{"compound": "trigonal MgBr2(0001) on rhombohedral RbLuS2(0001)", "method": "r²SCAN+rVV10", "work of separation [J/m²]": 0.150, "shortest distance across [Å]": 3.70, "interface dipole [eV]": 0.790}
{"compound": "cubic MgS(100) on tetragonal AlInP2(100) [zincblende (110)], fit 2", "method": "r²SCAN+rVV10", "work of separation [J/m²]": 0.414, "shortest distance across [Å]": 2.37, "interface dipole [eV]": -1.54}
{"compound": "Ru(0001) on top of ZrN(001)", "method": "r²SCAN+rVV10", "work of separation [J/m²]": 3.41, "work of adhesion (at most twice the metal's surface energy) [J/m²]": 3.41, "contact angle [degrees]": 87.0, "spacing [Å]": 2.37}
{"compound": "hexagonal WSe2(0001) on trigonal La2O3(0001), fit 2", "method": "r²SCAN+rVV10", "work of separation [J/m²]": 0.354, "shortest distance across [Å]": 3.12, "interface dipole [eV]": 0.0218}
{"compound": "PbFCl-type CaHBr(001) on rhombohedral La4Ti3O12(10-14)", "method": "r²SCAN+rVV10", "work of separation [J/m²]": 0.454, "shortest distance across [Å]": 2.39, "interface dipole [eV]": 1.15}
{"compound": "cubic CdS(110) on cubic BaZrO3(110)", "method": "r²SCAN+rVV10", "work of separation [J/m²]": 1.18, "shortest distance across [Å]": 2.43, "interface dipole [eV]": 0.954}
{"compound": "R-3m KPrO2(10-14) on R3m GeTe(11-20)", "method": "r²SCAN+rVV10", "work of separation [J/m²]": 0.675, "shortest distance across [Å]": 1.80, "interface dipole [eV]": -2.17}
{"compound": "cubic HfRu(100) on tetragonal SnO2(100), fit 3", "method": "r²SCAN+rVV10", "remark": "this method failed a lab check: work of separation", "work of separation [J/m²]": 4.90}
{"compound": "R-3m SrSn2As2(0001) on R-3m BaGeF6(11-20)", "method": "r²SCAN+rVV10", "remark": "this method failed a lab check: work of separation", "work of separation [J/m²]": 0.203}
{"compound": "cubic NbC(100) on α-Pa(101)", "method": "r²SCAN+rVV10", "work of separation [J/m²]": 3.26, "shortest distance across [Å]": 2.44, "contact potential [eV]": 0.174}
{"compound": "cubic CdS(110) on trigonal TiS2(0001)", "method": "r²SCAN+rVV10", "work of separation [J/m²]": 0.265, "shortest distance across [Å]": 2.96, "interface dipole [eV]": -0.0127}
{"compound": "hexagonal C(0001) on hexagonal NiSb(10-10)", "method": "r²SCAN+rVV10", "work of separation [J/m²]": 0.304, "shortest distance across [Å]": 3.54, "contact potential [eV]": -0.425}
{"compound": "P-3m1 CaI2(0001) on R3m InSe(0001)", "method": "r²SCAN+rVV10", "work of separation [J/m²]": 0.155, "shortest distance across [Å]": 3.81, "interface dipole [eV]": -0.162}
{"compound": "rutile RuO2(110) on hexagonal PdTe(10-10), fit 2", "method": "r²SCAN+rVV10", "work of separation [J/m²]": 0.850, "shortest distance across [Å]": 1.97, "contact potential [eV]": 0.536}
{"compound": "hexagonal Zr(0001) on B2 YAg(100), fit 4", "method": "r²SCAN+rVV10", "work of separation [J/m²]": 2.78, "shortest distance across [Å]": 2.72, "contact potential [eV]": 0.346}
{"compound": "trigonal La2O2S(0001) on trigonal La2O3(0001)", "method": "r²SCAN+rVV10", "work of separation [J/m²]": 1.89, "shortest distance across [Å]": 2.45, "interface dipole [eV]": 0.106}
{"compound": "bcc Na(100) on trirutile ZnSb2O6(100)", "method": "r²SCAN+rVV10", "remark": "this method failed a lab check: work of separation", "work of separation [J/m²]": 2.29}
{"compound": "hexagonal AlN(0001)B on cubic GaN(111)A", "method": "r²SCAN+rVV10", "work of separation [J/m²]": 6.22, "shortest distance across [Å]": 1.92, "interface dipole [eV]": -1.05}
{"compound": "orthorhombic TiSi(210) on monoclinic HfO2(10-1), fit 2", "method": "r²SCAN+rVV10", "remark": "this method failed a lab check: work of separation", "work of separation [J/m²]": 1.24}
{"compound": "tetragonal InGaAs2(001) [zincblende (100)] on orthorhombic PbZrO3(001)", "method": "r²SCAN+rVV10", "work of separation [J/m²]": 1.21, "shortest distance across [Å]": 1.88, "interface dipole [eV]": 1.01}
{"compound": "cubic Co2MnSi(110) on L10 MnPt(110)", "method": "r²SCAN+rVV10", "work of separation [J/m²]": 4.07, "shortest distance across [Å]": 2.33, "contact potential [eV]": 0.198}
{"compound": "Fm-3m NaBr(100) on F-43m TiCoSb(100)", "method": "r²SCAN+rVV10", "work of separation [J/m²]": 0.902, "shortest distance across [Å]": 2.65, "interface dipole [eV]": -1.71}
{"compound": "monoclinic Ta2O5(100) on monoclinic ZnV2O6(001)", "method": "r²SCAN+rVV10", "work of separation [J/m²]": 1.11, "shortest distance across [Å]": 1.92, "interface dipole [eV]": 1.61}
{"compound": "tetragonal TiAl3(112) on hexagonal AlN(11-20)", "method": "r²SCAN+rVV10", "remark": "this method failed a lab check: work of separation", "work of separation [J/m²]": 2.41}
{"compound": "Im-3m Mo(110) on R-3m MgCN2(01-12)", "method": "r²SCAN+rVV10", "remark": "this method failed a lab check: work of separation", "work of separation [J/m²]": 1.18}
{"compound": "orthorhombic YGe(001) on cubic ZrMo2(100)", "method": "r²SCAN+rVV10", "work of separation [J/m²]": 2.99, "shortest distance across [Å]": 2.42, "contact potential [eV]": -0.651}
{"compound": "C2/m NbSb2(20-1) on P63mc AlN(11-20)", "method": "r²SCAN+rVV10", "remark": "this method failed a lab check: work of separation", "work of separation [J/m²]": 0.991}
{"compound": "cubic Na2S(111) on cubic PbTiO3(100)", "method": "r²SCAN+rVV10", "work of separation [J/m²]": 1.04, "shortest distance across [Å]": 2.31, "interface dipole [eV]": -1.30}
{"compound": "cubic AgCl(110) on monoclinic LaTaO4(100)", "method": "r²SCAN+rVV10", "work of separation [J/m²]": 0.987, "shortest distance across [Å]": 2.26, "interface dipole [eV]": 1.26}
{"compound": "P63/mmc NiSb(10-10) on Fm-3m MgS(100)", "method": "r²SCAN+rVV10", "remark": "this method failed a lab check: work of separation", "work of separation [J/m²]": 0.321}
{"compound": "Fm-3m K2O(110) on P-43m Cu3TaS4(110)", "method": "r²SCAN+rVV10", "work of separation [J/m²]": 1.42, "shortest distance across [Å]": 1.74, "interface dipole [eV]": -1.32}
{"compound": "cubic CoGa(111) on rhombohedral Al2O3(0001)", "method": "r²SCAN+rVV10", "remark": "this method failed a lab check: work of separation", "work of separation [J/m²]": 1.48}